First-principles data

Ga DB (N_3 back-bonds) with added Cl, SiO$_2$ on polar GaN, near-interface, 0.6 Å into the GaN from interface 1, the Ga face, (0001), of GaN against SiO2; HSE06 (remark: one site in one model; shallow levels aren't counted; a lower structure may be missing; the passivant doesn't stay bonded at the defect; the defect moves or rebonds away from this site); thermodynamically stable charge state for all Fermi levels in the GaN gap 0.00 e
nitrogen dangling bond with three Ga neighbours plus an added H atom, near the interface of a Si$_3$N$_4$ on GaN(1$\bar{1}$00) stack, 1.1 Å into the GaN from interface 2; HISS (remark: one site in one model; shallow levels aren't counted; a lower structure may be missing); thermodynamically stable charge state for all Fermi levels in the GaN gap 0.00 e